crystal & space group & system & theory & remark & result \\
\hline
ScPt2Zn & I4/mmm & -1.5% uniaxial strain along [100] & LDA & - & electronic density of states near the Fermi level (within about 0.2 eV) 0.286 states/eV per atom; average band velocity magnitude at E$_F$ 7.416 10⁵ m/s; strain energy per atom 1.629 meV per atom; uniaxial stress σ (positive in tension) -2.143 GPa \\
Co$_3$PtN & Pm$\bar{3}$m & - & r2SCAN & - & electronic density of states near the Fermi level (within about 0.2 eV) 0.783 states/eV per atom; spin polarization P close to the Fermi level -79.99 %; max. atomic spin moment m$_s$ 1.748 μB \\
Gd$_3$GaO & Pm$\bar{3}$m & uniaxial [001] strain of -1.2% & HSE06 & not the ground state & electronic density of states near the Fermi level (within about 0.2 eV) 0.456 states/eV per atom; spin polarization P close to the Fermi level 37.66 %; max. atomic spin moment m$_s$ 7.169 μB; strain energy per atom 1.118 meV per atom; uniaxial stress σ (positive in tension) -1.268 GPa \\
WNi$_2$ & Immm & - & r2SCAN & - & electronic density of states near the Fermi level (within about 0.2 eV) 0.567 states/eV per atom; average band velocity magnitude at E$_F$ 4.351 10⁵ m/s; direction-averaged Drude plasma frequency 5.293 eV; direction-averaged ρλ 9.193 10⁻¹⁶ Ω m² \\
InAl3N2As2 & P3m1 & +2.4% shear strain between [1-100] and [11-20] & HSE06 & - & electronic density of states near the Fermi level (within about 0.2 eV) 0.034 states/eV per atom; strain energy per atom 1.194 meV per atom; shear component of the stress tensor 0.930 GPa \\
OsGaTl & I4mm & - & r2SCAN & - & electronic density of states near the Fermi level (within about 0.2 eV) 0.204 states/eV per atom; average band velocity magnitude at E$_F$ 4.931 10⁵ m/s \\
CoNi2Ga3 & P4/mmm & at 6 GPa & LDA & - & electronic density of states near the Fermi level (within about 0.2 eV) 0.534 states/eV per atom \\
Si$_2$S$_3$ & R$\bar{3}$m & - & BEEF-vdW & - & electronic density of states near the Fermi level (within about 0.2 eV) 0.204 states/eV per atom \\